With r²SCAN+rVV10, we obtain for scandium-doped wurtzite GaN (25% of cation sites) ((0001) film at 0% biaxial strain, one quasi-random Ga36Sc12N48 cell) (remark: not checked against measurements) a cell parameter a of 3.267 Å and a cell length c of 5.192 Å.